RhCl3(ads) → RhCl2(ads) + Cl(ads) on Rh(111) at a H precoverage of 11.9 nm⁻², periodic surface cell of 1.01 square nanometres | RPBE//rev-vdW-DF2 | forward activation barrier from the adsorbed reactant 0.25 eV | E_TS − E(gas-phase reactant) -1.61 eV
the reaction Zn(C2H5)2* → Zn(C2H5)* + C2H5* on Ir(111) precovered with 1.9 hfac per nm², 1.61 nm² cell, hfac: hexafluoroacetylacetonate | optB88-vdW//rev-vdW-DF2 (remark: the same calculation in rev-vdW-DF2 missed its lab check on clean surfaces' barriers; further bonds break past the saddle; the top lies below the separated reactants or products) | forward activation barrier from the adsorbed reactant -0.01 eV | E_TS − E(gas-phase reactant) -1.90 eV
HCOOH* → CHOH* + O* on Ru(10-15) precovered with 8.9 CO/nm², periodic surface cell of 1.35 square nanometres | rev-vdW-DF2 (remark: this method missed its lab check on clean surfaces' barriers; the layer rearranges into a higher form than its reference, and a lower one may exist; the barrier may be too high, as the path starts above the reactants' lowest state; the search may have missed a lower arrangement of the layer) | forward activation barrier from the adsorbed reactant 1.29 eV | reverse barrier referenced to the products adsorbed separately 0.94 eV
Mo(CH2CHCH2)3(CH2CHCH)* → Mo(CH2CHCH2)3* + CH2CHCH* on Mo(110) precovered with 9.1 O atoms/nm², periodic surface cell of 1.75 square nanometres | RPBE//rev-vdW-DF2 | forward activation barrier from the adsorbed reactant 0.54 eV | reverse barrier referenced to the products adsorbed separately 1.23 eV